Computed values

DFT (r2SCAN) run on tetragonal Al3NAs2 [I-4m2], +1.5% [110] uniaxial strain finished: volume = 17.8 Å³ per atom
MACE-MPA-0 (machine-learned potential) run on tetragonal HfZr2SiO8 [I-42m], pressurized to 5 GPa finished: volume = 10.8 Å³ per atom
WC run on cubic CaZnGa4O8 [F-43m] finished: volume = 11.1 Å³ per atom
hybrid DFT (HSE06) run on hexagonal Si2CGe [P6_3mc] finished: volume = 15.2 Å³ per atom